* triclinic CsK$_2$Fe$_3$(P$_2$O$_7$)$_2$Cl (P-1): r²SCAN+U mean Bader charge (Cs) 0.90 e, mean Bader charge (K) 0.88 e, mean Bader charge (Fe) 1.53 e, mean Bader charge (P) 3.86 e, mean Bader charge (O) -1.57 e, mean Bader charge (Cl) -0.79 e
* monoclinic C$_{12}$H$_{16}$K$_2$N$_{12}$O$_{16}$Zn (C2/m): r²SCAN+rVV10 shear modulus 11.6 GPa, Young's modulus 31.3 GPa, Poisson ratio 0.34, density 2.17 g/cm³, hydrostatic bulk modulus 27.1 GPa, universal anisotropy index 9.1
* triclinic C$_{16}$H$_{24}$MgN$_2$O$_8$ (P-1): r²SCAN+rVV10 electrons per atom (filled shells, O 2p) 4.8, band centre from the valence band top (filled shells, O 2p) -2.90 eV
* cubic DyY$_3$N$_4$ (Pm-3m): r2SCAN meta-GGA energy of formation -2.0 eV per atom